First-principles data

CH* → C* + H* on Ir(211) by r²SCAN+rVV10//rev-vdW-DF2 (remark: not checked against measurements) -> reaction energy (each species adsorbed separately) -0.08 eV
Si0.5Ge0.5(100)-(2×1), with one H on each dimer atom, etch step (*Si)2(*SiH)GeH + H(g) → (*Si)2GeH2 + *SiH• (H• breaking the Ge-Si dimer bond, from the Ge side), at a site where one Ge atom starts bonded to H at 1.54, Si at 2.40, Si at 2.41, Si at 2.44 Å, 1.22 nm² cell by RPBE//r²SCAN+rVV10 (remark: not checked against measurements; one random arrangement of the alloy) -> reaction energy (from the separated reactants to the product) -0.94 eV
reaction Ti(NH2)CpCl* → TiCp(NH)Cl* + H* on N/Ti-terminated TiN(100) by rev-vdW-DF2 (remark: this method puts whole depositions too far uphill) -> reaction energy (each species adsorbed separately) 0.52 eV
reaction Ru(dmbd)(CO)3* + O* → Ru(dmbd)(CO)2* + CO2* on Ru(0001), dmbd: 2,3-dimethylbutadiene by RPBE//rev-vdW-DF2 (remark: this method puts whole depositions too far uphill; a ligand is bound by another atom than usual) -> reaction energy (each species adsorbed separately) 0.54 eV
reaction of adsorbed RhF₅ with adsorbed AlH₃F to form adsorbed RhHF₅ and AlH₂F on Rh(111) by optB88-vdW//rev-vdW-DF2 (remark: this method puts whole depositions too far uphill; a bond is so stretched that an adsorbate may be little more than its pieces) -> reaction energy (each species adsorbed separately) 0.83 eV
pristine Pt(111), reaction butanal → C4H7O* + H* (by C-H scission), supercell area of 1.07 nm² by rev-vdW-DF2//r²SCAN+rVV10 (remark: not checked against measurements; its electronic state is in doubt) -> reaction energy (from the separated reactants to the adsorbed products) -1.45 eV
pristine W(110), reaction Mo(C6H6)2 → Mo(C6H6)* + C6H6*, supercell area of 1.13 nm² by rev-vdW-DF2//r²SCAN+rVV10 (remark: not checked against measurements; a structure isn't fully relaxed) -> reaction energy (from the separated reactants to the adsorbed products) -4.83 eV
reaction cyclo[CH(SiCl)CHCHCHCH]* → cyclo[CH(Si)CHCHCHCH]* + Cl* on Si-terminated NbSi₂(101̄2) by rev-vdW-DF2 (remark: not checked against measurements) -> reaction energy (each species adsorbed separately) -0.65 eV
otherwise clean Si(001)-2×1, with one C atom just under the site, reaction SiH2Cl* → SiH2* + Cl* (decomposition of an adsorbed fragment; the group's Cl moves to a surface Si atom that is two bonds from its site, and its Si atom bonds to a surface Si atom that is two bonds from its site) at the two atoms of one dimer (Si-SiH2Cl and Si-Cl), 2.36 nm² cell by rev-vdW-DF2//r²SCAN+rVV10 (remark: not checked against measurements; a state with two lone dangling bonds may have a lower, spin-polarized form; other bonds change too) -> reaction energy 0.29 eV
OH-terminated amorphous SiO₂ (4.1 OH nm⁻²), reaction Hthd → thd* + H* (by O-H scission, opening one of the surface's Si-O bonds; Hthd = 2,2,6,6-tetramethyl-3,5-heptanedione (enol)), supercell area of 1.45 nm² by ωB97M-V//r²SCAN+rVV10 (remark: not checked against measurements; one patch of a glass that a learned potential made; the slab has a lower form) -> reaction energy (from the separated reactants to the adsorbed products, with the surface annealed) -0.75 eV
reaction cyclo[CH2CH2CH2CH2CHCH]* → cyclo[CH2CH2CH2CHCHCH]* + H* on Si-terminated C49-TiSi2(021) (axes a < c < b) by r²SCAN+rVV10//rev-vdW-DF2 (remark: not checked against measurements; the surface itself rearranges) -> reaction energy (each species adsorbed separately) 0.12 eV
reaction SiBr3I* → SiBr2I* + Br* on Si-terminated ZrSi2(021) (axes c < a < b) by r²SCAN+rVV10//rev-vdW-DF2 (remark: not checked against measurements) -> reaction energy (each species adsorbed separately) -1.89 eV
the reaction BBr* + H* → HBr* + B* on Mo(110) by rev-vdW-DF2 (remark: not checked against measurements) -> reaction energy (each species adsorbed separately) 1.67 eV
the reaction Al(CH3CH(CH2)CH3)(N(CH3)2)* → Al(N(CH3)2)* + CH3CH(CH2)CH3* on Al-terminated Al3Ti(110) by optB88-vdW//rev-vdW-DF2 (remark: this method puts whole depositions too far uphill) -> reaction energy (each species adsorbed separately) 0.97 eV
hydrogenated amorphous silicon carbonitride (a-SiCN:H, 21 at.% H, Si₄₆N₃₂C₂₆H₂₈ cell), reaction Si-C + NH3 → Si-NH2 + H-C of one molecule with one Si-C bond, single site chosen for low TS energy, bond length: 1.96 Å, attacked Si coordination: 1 H + 3 C, leaving C coordination: 4 Si, angles to the bond at that C: 87°, 99°, 117° by r²SCAN on r²SCAN+rVV10 geometries (remark: the same calculation in r2SCAN+rVV10 missed its lab check on reaction energies; the glass is a bond-switching model; this glass's gap and easiest reactions may be those of defects) -> reaction energy (from the free gas and the empty glass, negative if favourable) -0.43 eV
β-Si₃N₄(0001) slab carrying 6.0 OH and 6.0 NH surface groups per nm², reaction O-H* + Ru(dmbd)(CO)3 → O-Ru(CO)3(dmbd·H)* (Ru(dmbd)(CO)3 = tricarbonyl(2,3-dimethylbutadiene)ruthenium), supercell area of 1.50 nm² by rev-vdW-DF2//r²SCAN+rVV10 (remark: not checked against measurements; the slab has a lower form) -> reaction energy (from the separated reactants to the adsorbed products) -0.29 eV